Formula & Symmetry & Case & lab value & Theory & Remark & Result \\
\hline
monoclinic Cd₅ZnS₂Se₄ & Cm & neutral interstitial S, vs. pure elements, 36 atoms/cell & - & optB88-vdW & doubtful: it includes the strain energy of another functional's geometry & formation energy 1.06 eV \\
(311) alpha-polonium surface & - & 6.0 Å thick film & - & DFT-LDA & doubtful & work function 5.04 eV \\
Hf4ZrC5 & I4/m & - & - & MACE-MPA-0 (machine-learned potential) & - & shear modulus (Hill average) 200.0 GPa; Young's modulus (Hill average) 485.9 GPa; elastic constant C11 553.7 GPa; elastic constant C12 150.2 GPa; elastic constant C13 146.7 GPa; elastic constant C33 558.0 GPa \\
rhombohedral Ba₃MgY₃Se₈ & R3̄m & Se-site Br (6-fold site), substitution level 1/16 & - & r2SCAN+SOC & - & density of states within about 0.4 eV of the Fermi level 0.245 states/eV per atom \\
(001) tetragonal potassium tetrahydridoborate surface & - & 16.3 Å thick film & - & GGA-PBEsol & - & surface energy 0.12 J/m2 \\
tetragonal Ru₂Ge₃ & P4̄c2 & Ge-site S (5-fold site), substitution level 1/24 & undoped Ru2Ge3 (tetragonal (high-temperature), P-4c2): band gap 0.34 eV (high-temperature phase, from resistivity, resistivity vs temperature) & HSE & - & calculated widest gap near the Fermi level 0.631 eV; calculated gap between filled and empty levels 0.150 eV \\
monoclinic ordered Ge₁.₅Si₁.₅N₄ & Cc & - & - & GGA-PBEsol & - & static dielectric constant 9.1 \\
NiCu4 & I4/mmm & (101) surface, 7.4 Å film & - & EAM (force field) & - & surface energy 2.37 J/m2 \\
Sr3CaMgIn3 & R3m & - & - & r2SCAN+SOC & doubtful: it includes the strain energy of another functional's geometry & energy of mixing from Sr4MgIn3 and Ca4MgIn3 in the R-3m structure 12.42 meV/atom \\
orthorhombic K₂NaLi₃Ni₂O₄ & C222 & - & - & HISS & doubtful: the cell and its end members may not have kept one structure & energy of mixing from KNa2NiO2 and KLi2NiO2 in the I4/mmm structure 13.42 meV/atom \\
trigonal W₂TiMoS₈ & P3m1 & neutral H at an interstitial site, cell size N_atoms = 48 & - & r2SCAN+D3(BJ) & - & largest shift of a host atom 0.144 Å \\
ZrPtZnIn & - & (110) slab, about 9 Å thick, with aluminum in place of the outermost indium & - & HSEsol & - & ionization potential 4.50 eV \\